- α-cristobalite SiO₂(101) surface with 4.9 single silanol groups per nm², band of the O-H stretch of OH bonded to Ga and Hf (one mode per cell) at the reacting site after the step Hf-O-H* + GaMe3 → Hf-O-GaMe2* + CH4 (earlier: HfCl4 binds at O-H and loses Cl as HCl, then H2O replaces the grafted group's Cl with OH, releasing HCl (three times)), 1.6 nm² cell: r2SCAN+rVV10 (remark: the product may have lower forms) avg. bond length (stretching bonds) 0.958 Å, interatomic force constant along the bond axis, from the Cartesian Hessian 51.3 eV/Å²